Computed values

When Cl on C's site next to Ti on Si's site in 4H-SiC in P63mc (4H polytype, charge -1, spin 1, on the quasi-cubic site of C and the quasi-cubic site of Si, about Cs symmetry, nucleus: Si with 3 C at 1.82 to 1.84 Å and 1 Cl at 2.22 Å, 3.8 Å from the atom with the most spin, mean of 2 alike) is calculated with HSE06 (remark: the isotropic part lacks core polarization), the ²⁹Si A-tensor principal component of least magnitude is -14.8 MHz, the intermediate-magnitude principal value of the ²⁹Si hyperfine tensor is -14.9 MHz and the largest-magnitude principal value of the ²⁹Si hyperfine tensor is -19.6 MHz.
We ran rev-vdW-DF2 on the reaction Al(C2H5)3(g) + 1/2 [Cu(Me-amd)]2(g) → Cu(s) + Al(Me-amd)(C2H5)2(g) + C2H4(g) + 1/2 H2(g) (Me-amd: N,N'-dimethylacetamidinate) (remark: this method missed its lab check, putting depositions too far uphill) and found that its ΔE_rxn (electronic) is -1.15 eV, its thermodynamic driving force as ΔG of reaction at 200 °C, each gas at 1 bar is -1.94 eV, its thermodynamic driving force as ΔG of reaction at 300 °C, each gas at 1 bar is -2.08 eV and its thermodynamic driving force as ΔG of reaction at 400 °C, each gas at 1 bar is -2.22 eV.
When the vacancy–tungsten complex (V_Zn–W_In) in IGZO in P2/m (cation-ordered structure, In site coordinated by 6 O, average distance 2.19 Å, total magnetic moment 0 μB for q = +1 and 1 μB for q = 0) is calculated with HSE06 + one-dimensional multiphonon theory (remark: other routes probably dominate; such values missed their lab check badly, and real capture can be far faster), the electron trapping cross-section at 300 K, direct multiphonon mechanism, trap charge +1 before capture is 8.6e-17 cm², the electron trapping cross-section at 150 K, direct multiphonon mechanism, trap charge +1 before capture is 2.8e-17 cm², the electron trapping cross-section at 450 K, direct multiphonon mechanism, trap charge +1 before capture is 1.5e-16 cm², the direct multiphonon rate coefficient for electron capture at T = 300 K into the defect with initial charge q = +1 is 2e-09 cm³/s and the activation energy of the electron capture cross-section near 300 K, charge state +1 is 0.04 eV.
When an ordered monolayer of the thiol C6H5F9S (R-SH → RS* + H*, R = 1H,1H,2H,2H-perfluorohexyl, H* on a surface anion) on clean AlN(10-10) (molecules packed at 2.59 per nm², 2 to a cell) is calculated with rev-vdW-DF2 (remark: this kind of calculation missed its lab check; such tilts were far too large), the mean tilt angle θ of the tails relative to the surface normal is 56.5 degrees.
We ran PBEsol on the band of the symmetric Si-H stretch of SiH3 bonded to Ge (one mode per cell) at the reacting site after the step SiH3CH3(g) → SiH3* + CH3* (at the two atoms of one dimer (bare Si and bare Ge)) on otherwise hydrogen-saturated 2×1 silicon (001) surface (slab model with a cell area of 2.4 nm²) (remark: the product may have lower forms) and found that its mean length of the bonds involved in the stretch is 1.499 Å.
When CH3CHNCH3 adspecies on the Al termination of Ni2Al3(10-11) is calculated with rev-vdW-DF2, the ΔZPE_ads is 0.04 eV, the total net Bader charge summed over the adsorbate atoms is -1.55 e, the ΔWF on adsorption, 1.21 nm² per adsorbate is -0.22 eV and the highest unscaled harmonic adsorbate frequency ω_max is 2985 cm^-1.
When an interstitial B atom beneath the ScSi(010) surface with Sc termination (c shortest, b longest, 1.7 B atoms per nm², ground-state site at depth from 2.15 to 4.3 Å) is calculated with r²SCAN+rVV10 on rescaled rev-vdW-DF2 geometries (remark: the same calculation in rev-vdW-DF2 missed its lab check on pure metals), the E_abs(B) vs. BH3(g) − 3/2 H2(g) (exothermic if < 0) is 0.44 eV and the energy relative to adsorbed B is -0.17 eV.
We ran harmonic transition-state theory on optB88-vdW//rev-vdW-DF2 on the decomposition of Si3H8* to SiH3SiHSiH3* + H* over silicon-terminated tetragonal MoSi2(112) with preadsorbed iodine (5.6 atoms/nm²) (periodic surface cell of 1.24 square nanometres) (remark: the same calculation in rev-vdW-DF2 missed its lab check on clean surfaces' barriers; the surface itself rearranges; the barrier may be far too high, as the path may not begin at the reactant's lowest pose; the layer rearranges into a higher form than its reference, and a lower one may exist; the search may have missed a lower arrangement of the layer) and found that its log10 k_f(200 °C) in s⁻¹ is -1.7, its log10 k_f(300 °C) in s⁻¹ is 0.7 and its log10 k_f(400 °C) in s⁻¹ is 2.4.
We ran harmonic transition-state theory on RPBE//rev-vdW-DF2 on the reaction AlH3(N(CH3)3)* → AlH2(N(CH3)3)* + H* on Mo(110) precovered with 2.3 acac per nm² (1.75 nm² cell, acac: acetylacetonate) (remark: the layer has a lower arrangement that the search missed; may be too fast, as any rise to the separated fragments isn't counted) and found that its log10 of the reactive sticking coefficient at 300 °C, neglecting site blocking by the layer is 0.0.
When the exit-channel complex of the gas-phase silylation Sc(N(CH3)2)3 + Si2H6 ⟶ Sc(N(CH3)2)2(SiH3) + SiH3N(CH3)2 (spin multiplicity 1) is calculated with PBE0-D3(BJ)//ωB97X-D3(BJ) (remark: not checked against measurements), the ΔH_298 with respect to the isolated reactants is -76.0 kJ mol⁻¹.
When an N atom (in C6H20N4Ta; bonded to 2 H and Ta; accepting an H bond from O) of the adsorbed product of the step O-Ta(NMe2)4* + NH3 → O-Ta(NH2)(NMe2)3* + HNMe2 (earlier: Ta(NMe2)5 binds at O-H and loses NMe2 as HNMe2) on α-cristobalite SiO2(101) with 4.9 single silanols per nm² (coverage 0.61 per nm²) is calculated with r²SCAN ΔSCF on r²SCAN+rVV10 geometries (remark: its lab check passed, but had no case like this; the product may have lower forms), the N 1s core ionization energy (relative to the vacuum level of the surface with no adsorbate, calibrated using one experimental peak) is 403.49 eV.
When the reaction 1/2 Br2(g) → Br(surface) on initially clean GaAs(110) after adsorption of 1.5 Br atoms per nm² (in-plane supercell area: 1.35 nm2) is calculated with HSE06//r²SCAN+rVV10 (remark: r2SCAN+rVV10 missed its lab check on metals), the average ΔE of reaction over the coverage range from zero to the present coverage is -1.23 eV.
We ran harmonic transition-state theory on rev-vdW-DF2 on Si3H8* → SiH3SiH2SiH2* + H* over Si-terminated NiSi2(111) in the presence of 1.7 PF3 per nm² (periodic surface cell of 1.15 square nanometres) (remark: this method missed its lab check on clean surfaces' barriers; only an estimate, as no saddle converged) and found that its log10 k_f(200 °C) in s⁻¹ is 5.1, its log10 k_f(300 °C) in s⁻¹ is 6.3, its log10 k_f(400 °C) in s⁻¹ is 7.2 and its log10 of the reactive sticking coefficient at 300 °C, neglecting site blocking by the layer is -5.1.
When the reaction Co(tmeda)Cl2(g) + 2 SiH(CH3)3(g) → Co(s) + tmeda(g) + 2 SiCl(CH3)3(g) + H2(g) (tmeda: tetramethylethylenediamine) is calculated with ωB97M-V with measured sublimation enthalpies (remark: this method missed its lab check), the heat of reaction at 298 K (ΔH) is -0.81 eV.
When the reaction Al(C2H5)3F* → Al(C2H5)3* + F* on Al-terminated D023-ZrAl3(110) is calculated with rev-vdW-DF2 (remark: this method puts whole depositions too far uphill), the ΔE_rxn (species adsorbed separately) is -0.05 eV.
We ran r²SCAN+rVV10 on wurtzite GaN with 8.33% In on the cation sublattice (uniform switching path through layered-hexagonal, (0001) film, ε_biax = +2%, one quasirandom Ga44In4N48 cell) and found that its volume per cation site (TS) is 22.72 Å³, its axial ratio c/a at the transition state is 1.499 and its calculated energy gap (at the transition state) is 1.9 eV.
When water attack with NH3 assistance cleaving the Si–O bond in Si(OH)2–O of the cyclic SiO2 model Si(OH)2O(SiH2O)4, aqueous (3 extra explicit H2O, [etchant] = 1 M, associative pathway) is calculated with PBE0-D3(BJ)/SMD//B3LYP-D4 (remark: this method missed its lab check), the Gibbs free energy of association of the separated reactants into the reactant complex at 25 °C is -4.1 kJ mol⁻¹, the ΔG‡(TS1) vs. separated reactants (Si–O formation + H transfer, 25 °C) is 43.0 kJ mol⁻¹, the free energy of the adduct intermediate relative to the isolated reactants at 25 °C is 35.9 kJ mol⁻¹, the G_rel(TS2) at 25 °C (Si–O bond rupture, isolated reactants = 0) is 56.8 kJ mol⁻¹ and the G(product complex) − G(separated reactants) at 25 °C is 7.1 kJ mol⁻¹.
We ran PBEsol on the band of the bend of OH bonded to two Hf (the highest in wavenumber of 6 such; one mode per cell) at the reacting site after the step O-H* + TaCl5 → O-TaCl4* + HCl on hydroxylated monoclinic HfO2(-111), with 2.3 terminal OH and 2.3 bridging OH per nm² (1.3 nm² cell) (remark: such values missed their lab check in r2SCAN+rVV10; the product may have lower forms) and found that its band position (harmonic approximation) is 1144 cm^-1.
When an O atom (neighbours Ga at 1.86 Å (which has 4 O), In at 2.07 Å (6 O), In at 2.09 Å (5 O)) in amorphous indium gallium zinc oxide with an atomic ratio of In:Ga:Zn = 1:1:2 (pristine, quenched model 8, 1 eV broadening, energies calibrated against the measured ZnO peak) is calculated with r²SCAN with half a core hole (remark: such values missed their lab check; a learned potential made the glass), the photon energy at which the O K-edge absorption cross section first reaches 0.25 Mb is 531.78 eV, the centroid energy of the O K-edge absorption spectrum between 528 and 548 eV is 538.83 eV, the X-ray absorption peak energy E_p (O K edge, 1st of 3 peaks) is 534.2 eV, the energy of the 2nd of 3 maxima in the oxygen K-edge X-ray absorption spectrum is 538.7 eV and the O K-edge XANES peak position (peak 3 of 3) is 541.5 eV.
When a surface In atom (bonded to 3 As, and to Cl of the adsorbate; 0.3 Å below the adsorbate-free surface's top heavy atom) beside the adsorbed product of the step MoO2Cl2 → MoO2Cl* + Cl* on pristine InAs(110) (0.64 nm⁻² coverage) is calculated with PBEsol ΔSCF on r²SCAN+rVV10 geometries (remark: its lab check passed, but had no case like this; its calibration, in a metal, may not carry over; the product may have lower forms), the In 3d5/2 core ionization energy (relative to the vacuum level of the surface with no adsorbate, calibrated using one experimental peak) is 449.08 eV.
When amorphous Co65W35 (melt-quenched, begun with parallel moments) is calculated with r²SCAN on PBEsol geometries (remark: not fully relaxed; this functional tends to overestimate metals' moments; a learned potential made the glass), the D(E_F) is 0.90 states/(eV atom).
When the reaction F(g) → F(surface) on initially clean ZrN(100) after adsorption of 7.2 F atoms per nm² (in-plane supercell area: 0.84 nm2) is calculated with rev-vdW-DF2//r²SCAN+rVV10 (remark: not checked against measurements), the average ΔE of reaction over the coverage range from zero to the present coverage is -5.83 eV.
When the gas-phase ion-pair formation e⁻ + CoCl2(thf) → CoCl2⁻ + THF⁺ + e⁻ (thf: tetrahydrofuran) is calculated with ωB97M-V//ωB97X-D3(BJ) (remark: not checked against measurements), the E_th (thermochemical, 0 K) is 7.70 eV.
When a platinum atom occupying a gallium lattice site (Pt_Ga) in 3C-gallium(III) phosphide (N↑ − N↓ equivalent to 2 μB at q = +1 and 3 μB at q = 0) is calculated with DD-r²SCAN (remark: the spin is unsure; such values missed their lab check), the full width at half maximum of the emission band at 0 K for electron capture at charge +1 is 0.14 eV and the emission FWHM at 0 K for hole capture in charge state 0 is 0.12 eV.
We ran harmonic transition-state theory on r²SCAN+rVV10//rev-vdW-DF2 on Al(Me-amd)(C2H5)2(ads) → Al(C2H5)2(ads) + Me-amd(ads) on Al-terminated NiAl(100) (Me-amd: N,N'-dimethylacetamidinate) (remark: the same calculation in rev-vdW-DF2 missed its lab check on barriers) and found that its log10 of the backward rate constant in site⁻¹ s⁻¹ at 300 °C and unit coverages is 6.2 and its log₁₀ of the surface reaction probability per collision from the gas phase at 300 °C is 0.0.
When a single W adatom on Ta(110) under 1.5% of biaxial tension is calculated with r²SCAN+rVV10, the minimum adatom–Ta distance in the ground-state adsorption geometry is 2.49 Å, the height above the topmost atom of the clean surface at the most stable adsorption site is 1.64 Å, the Bader charge in the most favourable adsorption site is -0.70 e and the size of the adatom's Hirshfeld spin moment at its lowest-energy binding site is 0.00 μ_B.
When N on O's site next to a vacancy of Sc in cubic Sc2O3 in Ia-3 (charge +4, C1 symmetry) is calculated with PBEsol at r²SCAN's lattice, the average distance between the defect N atom and 2 neighboring O atoms is 1.244 Å.
When an extra B atom in amorphous Al60Ti40 (mean over cells, at the highest saddle of the easiest endless path) is calculated with r2SCAN (remark: a learned potential made the glass), the distance from B to the nearest host atom is 2.07 Å and the N_c of B is 5.3.
When the recoil ejection of O from the surface of O-modified TiN(100) (N → 2 O, 2.8 per nm²), initially bare (O recoil perpendicular to and away from the surface, outermost site, 1 O–Ti surface bond, cell area 0.71 nm², 0 K) is calculated with r2SCAN, the length of the O-Ti bond anchoring it to the surface prior to recoil is 1.64 Å, the pre-recoil Bader charge Q_B of the O that receives the kick is -0.89 e and the average Bader charge on the bonded Ti neighbours prior to recoil is 1.99 e.
When an adlayer of atomic B on Ir(100) (1.19 nm² cell) is calculated with rev-vdW-DF2 (remark: the surface itself rearranges; lies above a mixture of thinner and denser layers in rev-vdW-DF2), the E_f per adsorbate at 13.4 nm⁻² (average, referenced to BH3(g) and H2(g)) is -1.83 eV.
We ran HISS on an interface-adjacent O interstitial in the Al2O3/Al0.25Ga0.75N(0001) heterostructure (5.9 Å into the Al0.25Ga0.75N from interface 1, the Ga face, (0001), of Al0.25Ga0.75N against Al2O3, bonded to 1 Al + 3 Ga at charge +2, bonded to 1 Al + 2 Ga at charge -2, Fermi level at the VBM of Al0.25Ga0.75N, against O2 molecules) (remark: one site in one model; not checked against measurements) and found that its defect formation energy in charge state 0 is 1.19 eV and its defect formation energy in charge state -1 is 5.21 eV.
We ran PBEsol ΔSCF on r²SCAN+rVV10 geometries on an F atom (bonded to C; F-C 1.34 Å; one of 2 alike) of intact adsorbed hexafluorobutadiene on clean Si-Co-Si trilayer-terminated CoSi2(111) (0.91 nm⁻² coverage) (remark: not checked against measurements; at best metastable, as a reacted form is lower) and found that its ΔE_B(F 1s) + Φ(adsorbate-free surface), relative to gaseous C4F6 F bonded to C at 1.35 Å is -2.01 eV.